Calculated properties

| crystal | space group | method | result |
|---|---|---|---|
| Pt₅Ge₂ | C2/c | r²SCAN | average volume of platinum atoms by Bader partitioning 17.5 Å³; average volume of germanium atoms by Bader partitioning 11.9 Å³ |
| LaNi₂SbAs | P4/nmm | r²SCAN | interband imaginary permittivity ε″ at 3 eV 9.7; interband imaginary permittivity ε″ at 5 eV 8.1 |